We ran GGA-PBEsol on a coherent rutile TiO2/SiO2 multilayer with periodic (101) stacking (2/1 cation-layer stacking, stress-free P21/c structure, axes of ideal rutile, monodomain, clamped-cell response at 0 K) (remark: the same calculation in r2SCAN+rVV10 missed its lab check; undoped rutile TiO2 comes out much too soft) and found that its directionally averaged static relative permittivity ε_r is 39.4, its static ε_r normal to the layers is 39.3, its static relative permittivity along the a axis is 34.0, its static relative permittivity along the b axis is 47.9 and its static dielectric constant along c is 36.3. When the gas-phase ligand exchange between Ti(N(CH3)2)4 and SiH4 yielding Ti(N(CH3)2)3(SiH3) and HN(CH3)2 is calculated with ωB97M-V//ωB97X-D3(BJ), the κ_Eck at 100 °C for the highest-lying TS is 1, the κ_Eck at 200 °C for the highest-lying TS is 1, the κ_Eck at 300 °C for the highest-lying TS is 1 and the κ_Eck at 400 °C for the highest-lying TS is 1. When a free-standing HfO2 slab (parent phase: monoclinic P21/c, orientation: (-111), cation layers: 8) (nothing adsorbed on either face) is calculated with r2SCAN+rVV10 (remark: not checked against measurements; the k-mesh can miss a band edge), the E_vac − E_VBM averaged over both surfaces is 6.84 eV, the mean of the top- and bottom-surface EAs is 2.70 eV and the calculated band-gap energy (counting any surface states) is 4.15 eV. We ran LAK on r2SCAN geometries on an O atom (bonded to 1 In, 2 Ga and 1 Zn; 3.27 Å from the defect) at interstitial H (charge -1; as H on metal; nearest metals Ga at 1.5 Å, Zn at 2.7 Å, Ga at 2.8 Å, Ga at 3.0 Å and In at 3.0 Å) in amorphous InGaZnO4 of low density (5.24 g/cm³) (remark: such values missed their lab check; a learned potential made the glass; usually not the lowest form at this charge) and found that its oxygen-17 quadrupolar coupling C_Q is 4.25 MHz. We ran LAK + defect scattering theory on a Cu self-interstitial in orthorhombic AlCu3 (No. 59) (with b the longer of the a and b axes) (remark: not checked against measurements; may not be converged with the cell's size; a host atom left its site as it relaxed; another form has nearly the same energy) and found that its orientationally averaged specific residual resistivity (dilute limit) is 6.27 μΩ cm per at.%. We ran RPBE//r2SCAN+rVV10 on the reaction H2(g) + Cl* → H* + HCl(g) (exchange with a surface group; the two bonds swap partners) at a surface Ge atom on chlorine-covered germanium (111) surface (1.25 nm² supercell) (remark: not checked against measurements) and found that its E_a from the adsorbed state is 2.17 eV, its E_TS relative to separated reactants is 2.18 eV and its E_a,rev (from adsorbed products) is 1.89 eV. We ran transition-state theory on r2SCAN on r2SCAN+rVV10 geometries on one HCl molecule in borophosphosilicate glass with a 3:2:14 molar ratio of boron to phosphorus to silicon (model composition Si28B6P4O75) (remark: not checked against measurements; the glass is a bond-switching model; for the intact gas, which may also react with the glass; uncertain by an order of magnitude or more; a real film may be far more permeable; in some cells the gas reacts beyond the saddle, or the top is approximate, as no saddle converged) and found that its decadic logarithm of the gas permeability coefficient in mol/(m s Pa), low-concentration limit, 200 °C, median of 5 model cells is -29.2, its decadic logarithm of the gas permeability coefficient in mol/(m s Pa), low-concentration limit, 400 °C, median of 5 model cells is -25.1 and its decadic logarithm of the gas permeability coefficient in mol/(m s Pa), low-concentration limit, 900 °C, median of 5 model cells is -20.9. We ran ωB97M-V/SMD//B3LYP-D4 on the first transition state in the aqueous oxidation of the Si-C bond of Si(OH)3-CH2SiH3 (a cluster model of SiC or SiCO) by HO2⁻ (3 further explicit waters, etchant at 1 mol/L, multistep oxidation; at this point: Si-O forms) and found that its Wiberg bond order (WBO) of the silicon–carbon bond to the leaving group is 0.75, its intrinsic atomic orbital partial charge on the central silicon atom is 1.79 e, its leaving-carbon IAO charge is -1.12 e and its Wiberg bond index of the forming Si–O bond is 0.20.